Computed values

Crystal  Space group  Case  Method  Remark  Result
rhombohedral lanthanum yttrium phosphide (LaY4P5)  R-3m, rhombohedral  -  DFT (PBE)  -  density of states within about 0.2 eV of the Fermi level 0.112 states/eV per atom
hexagonal Au-Mg compound AuMg3  P63/mmc, hexagonal  lattice fixed to that of AuHg3  PBE+D4  doubtful  density of states within about 0.2 eV of the Fermi level 0.353 states/eV per atom
hexagonal SSnTe  P-6m2, hexagonal  lattice fixed to that of ReSTe  PBE+D3(BJ)  -  density of states within about 0.2 eV of the Fermi level 0.428 states/eV per atom
tetragonal zinc titanium manganese oxide (Zn2TiMnO6)  P4/mmm, tetragonal  -  DFT (LDA)  not the ground state; doubtful  density of states within about 0.2 eV of the Fermi level 0.164 states/eV per atom; spin polarisation near the Fermi level 52.39 %
hexagonal titanium palladium germanide (TiPdGe)  P-62m, hexagonal  -  AM05  -  density of states within about 0.2 eV of the Fermi level 0.479 states/eV per atom
A15 IrNb3  -  -  DFT (PBE)  -  density of states within about 0.2 eV of the Fermi level 0.658 states/eV per atom
tetragonal Ti-Ta-W compound TiTaW2  P4/mmm, tetragonal  -  DFT (PBEsol)  -  density of states within about 0.2 eV of the Fermi level 1.193 states/eV per atom; mean Fermi velocity 4.913 10⁵ m/s; shear modulus (Hill average) 67.25 GPa; Young's modulus (Hill average) 184.1 GPa; elastic constant C11 327.0 GPa; elastic constant C12 180.9 GPa
orthorhombic GePt2Si  Pmn21, orthorhombic  +1.5% (010) biaxial strain, out-of-plane dimension fixed  DFT (PBE)  -  density of states within about 0.2 eV of the Fermi level 0.264 states/eV per atom; energy relative to the unstrained cell 7.070 meV/atom; mean in-plane stress, positive in tension 4.711 GPa
rhombohedral Ni3S2 (nickel subsulphide)  R32, rhombohedral  -0.8% axial strain in the [11-20] direction  WC  -  density of states within about 0.2 eV of the Fermi level 0.381 states/eV per atom; energy relative to the unstrained cell 0.407 meV/atom; uniaxial stress, positive in tension -1.325 GPa
trigonal Co-Pt-Cu compound CoPtCu  P3m1, trigonal  -  DFT (PBE)  -  density of states within about 0.2 eV of the Fermi level 0.929 states/eV per atom; mean Fermi velocity 3.681 10⁵ m/s; spin polarisation near the Fermi level -63.16 %; largest spin moment on one atom 1.742 μB
rhombohedral hafnium tin selenide (HfSnSe4)  R-3m, rhombohedral  under 6 GPa pressure  LDA (VWN)  -  density of states within about 0.2 eV of the Fermi level 0.525 states/eV per atom
Ag3Sb  P-6m2  +2% biaxial strain in the (0001) plane  vdW-DF2  doubtful  density of states within about 0.2 eV of the Fermi level 0.417 states/eV per atom; mean Fermi velocity 8.335 10⁵ m/s